First-principles data

1. trigonal HfSiC<sub>2</sub> (space group No. 156), (0001)-plane biaxial strain: -0.8%: DFT (PBEsol) electron effective mass m* 0.36 m₀
2. cubic ordered AlAs<sub>0.25</sub>P<sub>0.75</sub> (space group No. 215): DFT (PBEsol) electron effective mass m* 0.29 m₀
3. AlBAs2 (space group P-4m2), -1% biaxial strain in the (001) plane: DFT (PBEsol) electron effective mass m* 0.43 m₀
4. cubic InP (space group No. 216): DFT (r2SCAN) electron effective mass m* 0.07 m₀ [experiment: electron mass = 0.077 m_e (zincblende, 300 K)]